Simulation summary

[r2SCAN molecular dynamics] dimerized Si(100) (2×1) with a single H chemisorbed on every dimer atom, one impact of a neutral 25 eV Ar atom, incident along the normal, aimed at a point 0.1 Å from the middle of the widest gap between the top atoms, on a line that passes 1.91 Å from Si 1.2 Å below the top and 0.15 Å from Si 2.5 Å below the top, slab at 0 K, depths below the host's highest atom, negative above it (remark: one trajectory, not a mean): shortest projectile–atom distance in the 39.9 fs snapshot = 1.60 Å, shortest projectile–atom distance in the 41.8 fs snapshot = 1.62 Å, shortest projectile–atom distance in the 166.4 fs snapshot = 3.23 Å, shortest projectile–atom distance in the 291.8 fs snapshot = 2.51 Å, shortest projectile–atom distance in the 417.2 fs snapshot = 2.76 Å, shortest projectile–atom distance in the 542.6 fs snapshot = 2.71 Å
[r2SCAN molecular dynamics] monoclinic-phase HfO2(-111) without adsorbates, one impact of a neutral 25 eV Ar atom, incidence: normal, impact parameters: 0.80 Å (O, 1.2 Å deep) and 1.59 Å (Hf, 1.2 Å deep), slab temperature: 0 K, depth origin: topmost host atom, positive downward (remark: one trajectory, not a mean): shortest projectile–atom distance in the 1.2 fs snapshot = 3.72 Å, shortest projectile–atom distance in the 7.1 fs snapshot = 3.23 Å, shortest projectile–atom distance in the 13 fs snapshot = 2.81 Å, shortest projectile–atom distance in the 19 fs snapshot = 2.30 Å, shortest projectile–atom distance in the 25.3 fs snapshot = 1.81 Å, shortest projectile–atom distance in the 33.5 fs snapshot = 1.84 Å
[r2SCAN molecular dynamics] bare W(100), one impact of a neutral 25 eV He atom, incident along the normal, on a line that passes 1.87 Å from W at the top and 0.60 Å from W 1.5 Å below the top, slab at 0 K, depths below the host's highest atom, negative above it (remark: one trajectory, not a mean): shortest projectile–atom distance in the 12 fs snapshot = 1.09 Å, shortest projectile–atom distance in the 12.9 fs snapshot = 1.16 Å, shortest projectile–atom distance in the 17.5 fs snapshot = 1.19 Å, shortest projectile–atom distance in the 22.7 fs snapshot = 1.93 Å, shortest projectile–atom distance in the 26.8 fs snapshot = 2.49 Å, shortest projectile–atom distance in the 30.7 fs snapshot = 3.47 Å
[r2SCAN molecular dynamics] (0001) graphite surface, one impact of a neutral 48 eV Ar atom, incident along the normal, aimed at a point 0.1 Å from the highest C atom, on a line that passes 0.10 Å from C at the top and 1.36 Å from C at the top, slab at 0 K, depths below the host's highest atom, negative above it (remark: one trajectory, not a mean): shortest projectile–atom distance in the 0.9 fs snapshot = 3.42 Å, shortest projectile–atom distance in the 5.1 fs snapshot = 2.77 Å, shortest projectile–atom distance in the 9.4 fs snapshot = 2.14 Å, shortest projectile–atom distance in the 14 fs snapshot = 1.56 Å, shortest projectile–atom distance in the 18.3 fs snapshot = 1.27 Å, shortest projectile–atom distance in the 20.5 fs snapshot = 1.34 Å
[r2SCAN molecular dynamics] adsorbate-free Pt(111), one impact of a neutral 6.8 eV Xe atom, projectile launched 30° from the normal, aimed to miss one top-layer platinum atom by 1.18 Å and another by 1.58 Å, 0 K substrate, depths taken from the highest host atom, negative above it (remark: one trajectory, not a mean): shortest projectile–atom distance in the 1.3 fs snapshot = 4.46 Å, shortest projectile–atom distance in the 24 fs snapshot = 3.83 Å, shortest projectile–atom distance in the 44.4 fs snapshot = 3.22 Å, shortest projectile–atom distance in the 65.1 fs snapshot = 2.63 Å, shortest projectile–atom distance in the 88.1 fs snapshot = 2.16 Å, shortest projectile–atom distance in the 93.9 fs snapshot = 2.13 Å
[r2SCAN molecular dynamics] amorphous SiO2 with 1.4 free OH per nm², one impact of a neutral 50 eV Ar atom, incident at 75° from the normal, on a line that passes 1.57 Å from O 0.6 Å below the top and 1.87 Å from O 0.4 Å below the top, slab at 0 K, depths below the host's highest atom, negative above it (remark: one trajectory, not a mean; a learned potential made the glass): shortest projectile–atom distance in the 0.8 fs snapshot = 3.37 Å, shortest projectile–atom distance in the 5 fs snapshot = 3.16 Å, shortest projectile–atom distance in the 9.2 fs snapshot = 3.07 Å, shortest projectile–atom distance in the 13.4 fs snapshot = 2.59 Å, shortest projectile–atom distance in the 17.6 fs snapshot = 2.13 Å, shortest projectile–atom distance in the 21.9 fs snapshot = 1.86 Å